r2SCAN predicts that a (010) slab of ZrTa5C6 (Cmmm) (13.4 Å film) has an average distance from each atom to its closest neighbor of 2.187 Å, a distance between the top and bottom atomic planes of the slab of 11.40 Å and a minimum distance between any two atoms of 2.079 Å.
PBEsol gives the (110) surface of Fe3CoNi (P4mm) (5.2 Å film) an average distance from each atom to its closest neighbor of 2.405 Å, a distance between the top and bottom atomic planes of the slab of 3.877 Å and a minimum distance between any two atoms of 2.365 Å.
HSE06 predicts that a (11-20) slab of KLuO2 (R-3m) (8.4 Å film) has an average distance from each atom to its closest neighbor of 2.297 Å, a distance between the top and bottom atomic planes of the slab of 7.337 Å and a minimum distance between any two atoms of 2.092 Å.
PBEsol gives a film with its surfaces parallel to the (11-20) planes of RbScS2 (about 10 Å thick, with Cs for the outermost Rb) an average distance from each atom to its closest neighbor of 2.682 Å, a thickness d from the bottommost to the topmost atom of 9.042 Å and a minimum distance d_min from a substitution site to any atom in the rest of the slab of 3.504 Å.
HSE06 predicts that a (100) slab of In4PAs3 (Pmn21) (6.4 Å film) has an average distance from each atom to its closest neighbor of 2.594 Å, a distance between the top and bottom atomic planes of the slab of 4.828 Å and a minimum distance between any two atoms of 2.517 Å.
PBEsol predicts that the (110) surface of Ca2Cr3O8 (C2/m) (10.2 Å film) has an average distance from each atom to its closest neighbor of 1.879 Å, a distance between the top and bottom atomic planes of the slab of 9.060 Å and a minimum distance between any two atoms of 1.653 Å.
r2SCAN+D3(BJ) predicts that an atomically thin sheet of In2SeS (P63mc) (1 layer) has an average distance from each atom to its closest neighbor of 2.583 Å, a thickness d from the bottommost to the topmost atom of 5.232 Å and an a-axis lattice constant of 3.940 Å.
r2SCAN gives the (001) surface of MoNi2 (Cmcm) (4.2 Å film) an average distance from each atom to its closest neighbor of 2.445 Å, a distance between the top and bottom atomic planes of the slab of 2.001 Å and a minimum distance between any two atoms of 2.412 Å.
HSE06 gives a (010) slab of MgCd4SeTe4 (Cm) (9.1 Å film) an average distance from each atom to its closest neighbor of 2.711 Å, a distance between the top and bottom atomic planes of the slab of 7.413 Å and a minimum distance between any two atoms of 2.599 Å.
r2SCAN predicts that a (100) slab of Nb6NiCu (I4/mmm) (11.6 Å film) has an average distance from each atom to its closest neighbor of 2.685 Å, a distance between the top and bottom atomic planes of the slab of 9.368 Å and a minimum distance between any two atoms of 2.522 Å.
HSE06 predicts that a (100) slab of In6P5As (C2) (12.5 Å film) has an average distance from each atom to its closest neighbor of 2.540 Å, a distance between the top and bottom atomic planes of the slab of 10.94 Å and a minimum distance between any two atoms of 2.516 Å.
PBEsol gives a (001) slab of U2RhC2 (I4/mmm) (18.5 Å film) an average distance from each atom to its closest neighbor of 2.202 Å, a distance between the top and bottom atomic planes of the slab of 16.61 Å and a minimum distance between any two atoms of 2.111 Å.